Calculated properties

With r2SCAN ΔSCF on r2SCAN+rVV10 geometries, we obtain for a surface Rh atom (bonded to H and 9 Rh; level with the adsorbate-free surface's top heavy atom; one of 2 alike) beside reacted SiHCl3 (split into Cl2Si (on Rh), H (on Rh) and Cl (on Rh)) on bare Rh(111) (coverage 1.01 per nm²) (remark: its lab check passed, but had no case like this; other products may be lower) a core-level Rh 3d5/2 binding energy (from the Fermi level, calibrated to one measured line) of 306.72 eV, a core-level Rh 3d5/2 binding-energy shift (relative to the substrate's own line) of -0.50 eV, an initial-state part of the Rh 3d5/2 shift (relative to the substrate's own line) of -0.55 eV and a final-state (screening) part of the Rh 3d5/2 shift (relative to the substrate's own line) of 0.05 eV.
With r²SCAN, we obtain for a self-supporting film (orientation (0001), thickness 1.3 nm) of tantalum nitride (TaN) (P-6m2, no. 187) (9-atomic-layer slab, Ta termination on both surfaces, ordered F overlayer adsorbed on the upper one at a coverage of 6.7 atoms/nm², 300 K, current ∥ [1-100]) (remark: not checked against measurements; a slightly lower magnetic state may exist) a ballistic conductance per width (Fermi level shifted by -0.2 eV) of 6.98 G₀/nm, a ballistic conductance per width (Fermi level shifted by -0.1 eV) of 5.99 G₀/nm, a ballistic conductance per width (Fermi level shifted by +0.1 eV) of 4.46 G₀/nm and a ballistic conductance per width (Fermi level shifted by +0.2 eV) of 3.67 G₀/nm.
Calculations on Ru(hfac)2(CO)2 adsorbed on Ru(0001) precovered with 12.6 Si per nm² (1.59 nm² cell, hfac: hexafluoroacetylacetonate) with rev-vdW-DF2 (remark: an adsorbed state may be short-lived; the layer has a lower arrangement that the search missed; the search may have missed a lower arrangement of the layer) yield a net Bader charge on the adsorbate of -2.30 e, a work function change on adsorption of 0.71 eV and a highest harmonic wavenumber of the adsorbate of 3147 cm-1.
With r²SCAN, we obtain for an As atom replacing Si at the coincident-lattice interface between tetragonal MoSi2(110) and the (0001) face of Ru (replacing one Si atom 1.3 Å from the interface, one solute per 1.24 nm², 7:19 commensurate surface cells, twist angle 4.2°, in-plane strains of 1.6% and 1.3% in Ru) (remark: not checked against measurements; an idealized interface, with no sites tried inside the Ru) a segregation energy from a substitutional site in bulk MoSi2 (negative if bound) of -0.43 eV.
With ωB97M-V/SMD//B3LYP-D4, we obtain for the aqueous cleavage of the Si-O bond of Si(OSiH3)3-OSiH3 (a cluster model of SiO2) by water (helped by NH3) (3 further explicit waters, etchant at 1 mol/L, associative path) (remark: this method missed its lab check; the change with temperature is unreliable) a Gibbs energy barrier at 80 °C (largest rise from the reactants or any minimum reached first) of 82.8 kJ/mol and a log10 of the Eyring rate per bond in s⁻¹ (80 °C, 1 mol/L of etchant) of 0.6.
Calculations on an O atom (bonded to C and Ti; one of 2 alike) of intact adsorbed Ti(OiPr)4 on hydroxylated monoclinic HfO2(-111), with 2.3 terminal OH and 2.3 bridging OH per nm² (coverage 0.57 per nm²) with HSE06 ΔSCF on r2SCAN+rVV10 geometries (remark: its lab check passed, but had no case like this) yield a core-level O 1s binding energy (from the vacuum level of the adsorbate-free surface, calibrated to one measured line) of 535.98 eV and a core-level O 1s binding-energy shift (relative to the substrate's own line) of 0.79 eV.
With LAK on r2SCAN geometries, we obtain for an O atom (bonded to 3 In and 1 Zn; 3.76 Å from the defect) at an O vacancy (charge 0; the missing O was bonded to 2 In and 2 Zn; nearest metals In at 1.7 Å, In at 2.0 Å, Zn at 2.1 Å, Zn at 2.5 Å and In at 3.6 Å) in a-InZnO (In:Zn = 1:1) (remark: such values missed their lab check; a learned potential made the glass) a quadrupole coupling C_Q of ¹⁷O of -1.70 MHz.
Calculations on an O atom (bonded to 3 Ga; 3.86 Å from the defect) at an O vacancy holding one H (charge +1; as H on metal; the missing O was bonded to 3 Ga; nearest metals Ga at 2.0 Å, Ga at 2.1 Å, Ga at 2.2 Å, In at 3.5 Å and In at 3.7 Å) in a-InGaO (In:Ga = 1:5) with LAK on r2SCAN geometries (remark: such values missed their lab check; a learned potential made the glass) yield a quadrupole coupling C_Q of ¹⁷O of 6.44 MHz.
With TASK on r2SCAN+rVV10 geometries, we obtain for an MFM capacitor of tetragonal (P4mm) PbZr0.5Ti0.5O3 (001) with its TiC(001) top and bottom electrodes shorted (17 cation planes thick, ending in PbO, ordered alloy, rock-salt TiC strained to fit the film, abrupt single-domain model) (remark: not checked against measurements; the electrode is strained by up to 7.7%; a band edge is near the Fermi level in r2SCAN+rVV10, so carriers may spill into the film) an out-of-plane electric field in the film (negative if it opposes the polarization) of -5.1 MV/cm.
Calculations on a Zr atom (bonded to 8 O at 2.01 to 2.44 Å; bonded to the added O; 2.8 Å into the orthorhombic Hf0.5Zr0.5O2 from the electrode's outer plane that the polarization points away from) at interstitial O (1.5 Å into the orthorhombic Hf0.5Zr0.5O2 from the electrode's outer plane that the polarization points away from) in a stack of orthorhombic Hf0.5Zr0.5O2 sandwiched between two TiN(111) electrodes with 5.6 extra O/nm² with PBEsol ΔSCF on r2SCAN geometries (remark: atoms' shifts narrowly missed their lab check; one small model of the interface; the oxide has a head-to-head domain wall; includes a wider rearrangement of the stack; atoms move off their sites; without the defect, a final state screened by an electron from the metal, up to 1 eV under the poorly screened one; a final state screened by an electron from the metal, up to 1 eV under the poorly screened one) yield a core-level Zr 3d binding-energy shift (relative to the same atom without the defect) of -0.21 eV, an initial-state part of the Zr 3d shift (relative to the same atom without the defect) of -0.41 eV and a final-state (screening) part of the Zr 3d shift (relative to the same atom without the defect) of 0.20 eV.
With LAK on r2SCAN geometries, we obtain for an In atom (neighbours O at 2.09, 2.18, 2.20, 2.22 and 2.33 Å; H at 1.81 Å; nearest metal Zn at 2.89 Å; 1.81 Å from the defect) at an O vacancy holding one H (charge +1; as H on metal; the missing O was bonded to 2 In and 1 Ga; nearest metals In at 2.0 Å, Ga at 2.0 Å, In at 2.1 Å, Ga at 3.2 Å and Zn at 3.6 Å) in amorphous In-Ga-Zn oxide (In:Ga:Zn = 2:1:2) (remark: such values missed their lab check, which had only other elements; a learned potential made the glass; includes a lasting rearrangement of the glass) a quadrupole coupling C_Q of ¹¹⁵In of 241 MHz and a field-gradient asymmetry η of 0.35.
With ωB97X-D3(BJ), we obtain for the transition state of the gas-phase reaction Hf(CH3O)(MeCp)2(CH3) + cyclo[CH2SiH2CH2SiH2] → Hf(CH2SiH2CH2SiH2(cyclo[CHCHCHCHC(CH3)]))(CH3O)(MeCp)(CH3) (singlet path; second reactant: a molecular model of a carbosilane ring of two Si; surface modeled: a low-k organosilicate) (remark: another of the model's groups binds in the highest saddle, which may lie too low) a magnitude of the imaginary frequency of 195 cm-1, a Hf-Si distance (additional bond between the two reactants) of 2.98 Å, a Hf-Si Mayer bond order (additional bond between the two reactants) of 0.26, a Hf-H distance (additional bond between the two reactants) of 2.17 Å, a Hf-H Mayer bond order (additional bond between the two reactants) of 0.20 and a C-Si distance (additional bond between the two reactants) of 2.52 Å.
Calculations on Zn and Hf co-doped wurtzite AlN (8.33% and 8.33% of cation sites, respectively) (Al40Zn4Hf4N48 SQS (one configuration), (0001) film strained biaxially by +2%, homogeneous +P to -P or reverse switching through the layered hexagonal structure) with r2SCAN+rVV10 (remark: not checked against measurements) yield a switching barrier of 228.7 meV per formula unit, an energy of the reversed state relative to the start, with the dopants left in place of -0.4 meV per formula unit and a spontaneous polarization (half the charge switched along c) of 115.2 μC/cm².
With r²SCAN, we obtain for B diffusion along the Σ11 (113)[1-10] symmetric tilt grain boundary in fcc Cu (remark: this method missed its lab check) an activation energy including any defect formation (along [1-10]) of 1.70 eV, an activation energy including any defect formation (along [33-2]) of 1.70 eV, an activation energy in the easiest direction minus the bulk's of 0.74 eV and an activation energy in the easiest direction minus the bulk's, plus the segregation energy of -0.45 eV.
With r2SCAN+rVV10//rev-vdW-DF2, we obtain for the reaction Co(CH2CHCH2)(CO)3* → Co(CH2CHCH2)(CO)2* + CO* on Si-terminated CoSi2(111) precovered with 6.1 I per nm² (1.49 nm² cell) (remark: the same calculation in rev-vdW-DF2 missed its lab check on clean surfaces' barriers; the barrier may be far too high, as the path may not begin at the reactant's lowest pose; the layer rearranges into a higher form than its reference, and a lower one may exist; the search may have missed a lower arrangement of the layer; no saddle was found on the path; it binds differently on the clean surface) an energy of the proposed path's top less that on the clean surface, both relative to the gas of 0.32 eV.
Calculations on the reaction Al(Me-amd)Cl2* → Al(Me-amd)Cl* + Cl* on Al/Cu-terminated θ-CuAl2(101) (Me-amd: N,N'-dimethylacetamidinate) with RPBE//rev-vdW-DF2 (remark: an earlier saddle may be higher; no saddle was found on the path) yield an energy of the proposed path's top above the adsorbed reactant of 0.06 eV and an energy of the proposed path's top relative to the gas-phase reactant of -0.02 eV.
With rev-vdW-DF2//r2SCAN+rVV10, we obtain for the etch step (*O)3Si(OH) + H2O(g) → (*O)2Si(OH)2 + *OH (H2O breaking the Si-O back bond) on amorphous SiO2 with 1.4 free OH per nm² (at the Si that starts bonded to O at 1.62, O at 1.63, O at 1.65 and O at 1.66 Å, whose 1.66 Å bond breaks, 1.45 nm² cell) (remark: r2SCAN+rVV10 missed its lab check on barriers; one patch of a glass that a learned potential made; one site of one small amorphous model; the surface is metastable, as it has a lower form) an activation barrier (from the adsorbed state) of 0.59 eV, a transition-state energy (relative to the separated reactants) of -0.12 eV and a reverse barrier of 1.35 eV.
Calculations on the second transition state (TS2) on the pathway in which HF2⁻ attacks HfF3-OHf(OH)3 (a cluster representing HfO2) in water and breaks its Hf–O bond (3 further explicit waters, etchant at 1 mol/L, a path on which the metal first binds the new group; at this point: Hf-F forms and H transfer) with B3LYP-D4/C-PCM yield a Hf-O distance (bond to the leaving group) of 2.156 Å, a magnitude of the imaginary frequency of 151 cm-1, a Hf-F distance (forming bond) of 2.881 Å and an angle between the forming bond and the bond to the leaving group of 64 degrees.
Calculations on Se on As's site next to a vacancy of Ga in zinc-blende GaAs (F-43m) (charge -2, atom: Ga with 3 As at 2.45 to 2.46 Å and 1 Se at 2.48 Å, 2.5 Å from the defect) with HSE06 ΔSCF on r2SCAN geometries (remark: such values missed their lab check, which had only other elements; one k-point can split like atoms by about 0.3 eV) yield a core-level Ga 2p binding-energy shift (relative to the perfect crystal) of -0.17 eV.
With a collision-limit estimate on ωB97M-V//PBE0-D3(BJ), we obtain for the gas-phase reaction TiCpCl3 → TiCpCl2 + Cl (remark: not checked against measurements) a log10 of an upper bound on the high-pressure rate constant in s⁻¹ (200 °C) of -19.3, a log10 of an upper bound on the high-pressure rate constant in s⁻¹ (300 °C) of -13.0 and a log10 of an upper bound on the high-pressure rate constant in s⁻¹ (400 °C) of -8.5.
With HSE06 on r2SCAN+rVV10 geometries, we obtain for a freestanding (100)-oriented antipolar Pbca ZrO2 thin film with a thickness of 6 cation layers (10.1 × 5.3 × 5.1 Å cell setting, -3% equibiaxial strain, adsorbate-free) (remark: not checked against measurements; it may have no barrier to the lower form; only metastable) a surface energy (mean of both faces, relative to the equally strained crystal) of 1.8 J/m2, an energy relative to the bulk monoclinic (P21/c) phase without strain of 590.1 meV per cation and a magnitude of the difference between its faces' vacuum levels of 0.04 eV.
With r²SCAN, we obtain for a substitutional Bi impurity at the Se site (Bi_Se) in cubic zinc selenide (remark: this charge state isn't settled) a Bader charge of the Bi atom (defect charge +2) of 0.09 e.
Calculations on a Si dangling bond (backed by two O and one Si) near the interface of SiO2 on Si0.75Ge0.25(110) strained to Si (1.4 Å into the amorphous SiO2 from interface 1, total charge 0, reaction: Si-H + NH3 → Si-NH2 + H2) with RPBE (remark: one path at one site in one model; an end point may not be fully relaxed; not checked against measurements) yield a reaction energy (final less initial state) of 0.00 eV.
With HSE06 on r2SCAN geometries, we obtain for an In atom (bonded to 6 O; 3.99 Å from the defect) at interstitial H (charge -1; as H on metal; nearest metals In at 1.8 Å, In at 3.1 Å, In at 3.4 Å, In at 3.5 Å and In at 3.5 Å) in a-In–Ga–Zn–O with cation ratio In:Ga:Zn = 4:1:1 (remark: such values missed their lab check, which had only other elements; a learned potential made the glass; usually not the lowest form at this charge) a quadrupole coupling C_Q of ¹¹⁵In of 238 MHz.